Simulation summary

CsKNa2Mg4P4 (space group I4mm) by PET-OMAD-S (machine-learned potential) -> isotropic shear modulus μ (Hill approximation) 14.64 GPa, polycrystalline Young's modulus (Hill) 36.73 GPa, single-crystal elastic constant C11 64.41 GPa, single-crystal elastic constant C12 14.84 GPa, single-crystal elastic constant C13 14.66 GPa, single-crystal elastic constant C33 26.57 GPa
Co$_{4}$Au (space group I4/m), no spin by hybrid DFT (HSE06) -> D(E) averaged from about 0.4 eV below to about 0.4 eV above E$_{F}$ 0.916 states/eV per atom
CoIrAl (space group F-43m), spins 120° spiral by rVV10 -> D(E) averaged from about 0.4 eV below to about 0.4 eV above E$_{F}$ 1.072 states/eV per atom, largest atomic spin magnetic moment 1.708 μB, energy relative to the state initialized with parallel spins 125.0 meV per Co atom
Ca$_{2}$Ir$_{4}$InGe$_{3}$ (space group P$\bar{4}$m2), -1.2% uniaxial strain along [001] by DFT (PBEsol) -> D(E) averaged from about 0.2 eV below to about 0.2 eV above E$_{F}$ 0.438 states/eV per atom, ΔE vs. the undeformed cell 0.611 meV atom⁻¹, tension-positive uniaxial stress -1.216 GPa
TaTi3C2Al2 (space group Pmm2), on the lattice of TaTi3C2Si2 by MS0 -> D(E) averaged from about 0.2 eV below to about 0.2 eV above E$_{F}$ 0.748 states/eV per atom
Cd$_{4}$Sb$_{2}$Se (space group I4/mmm) by r2SCAN+D3(BJ)-ATM+SOC -> D(E) averaged from about 0.2 eV below to about 0.2 eV above E$_{F}$ 0.374 states/eV per atom
Fe$_{9}$CoPt$_{2}$ (space group C2/m) by DFT (PBEsol) -> shortest Fe–X distance (X in the first shell) 2.405 angstrom, largest Fe–ligand distance in the first coordination shell 3.025 angstrom
AlGa$_{2}$ (space group I4/mmm), on the lattice of InGa2 by BEEF-vdW (remark: doubtful) -> average electron speed at the Fermi level 8.856 10⁵ m/s
AlNbO$_{4}$ (space group P2$_{1}$2$_{1}$2), +1% biaxial strain in the (100) plane, other dimensions held by GW (G0W0 from r2SCAN) -> calculated direct band gap 4.181 eV
RhSnTe (space group P2$_{1}$/c), -1.5% biaxial strain in the (010) plane by hybrid DFT (HSE06) -> lattice constant a 6.576 angstrom, b-axis length 6.661 angstrom, cell parameter along the c axis 6.665 angstrom, ρ$_{calc}$ 8.940 g/cm³, mean NN distance 2.603 angstrom, shortest Te–X distance (X in the first shell) 2.637 angstrom
CaCdOS (space group P63mc) by hybrid DFT (HSE06) -> calculated VBM–CBM gap 2.84 eV
Ni$_{5}$Cu$_{7}$ (space group P3m1), -1.2% biaxial strain in the (0001) plane by DFT (PBEsol) -> net spin moment 0.15 μ_B/atom